Task: estimate the r²SCAN+rVV10 result for a substrate-free HfO₂ film 5 cation layers thick, cut parallel to the (100) plane of the tetragonal P42/nmc crystal (indexed with a = 3.6 Å, b = 3.6 Å, c = 5.2 Å, no adsorbates) (remark: not checked against measurements).
Answer: vertical distance from cation layer 1 to cation layer 2, counted from the surface and averaged over the upper and lower faces 1.352 Å and vertical distance from cation layer 2 to cation layer 3, counted from the surface and averaged over the upper and lower faces 1.990 Å